Calculated properties

(0001)-oriented wurtzite-phase ZnO, surface-hydroxylated to 5.6 bridging OH groups/nm², surface O atom (bonded to Zn, and to Si of the adsorbate; 0.1 Å above the adsorbate-free surface's top heavy atom) beside the adsorbed product of the step O-H* + SiMe3(NMe2) → O-SiMe3* + HNMe2, coverage 0.92 per nm² / HSE06 ΔSCF on r2SCAN+rVV10 geometries (remark: its lab check passed, but had no case like this; the slab has an unscreened polarization field; the slab's own field lowers the top's lines by roughly 0.2 eV against the substrate's; the product may have lower forms) / O 1s core-level binding energy (CLBE, from the surface's pre-adsorption vacuum level, aligned to one measured peak) 533.64 eV / O 1s relative binding energy (substrate line set to zero) 0.53 eV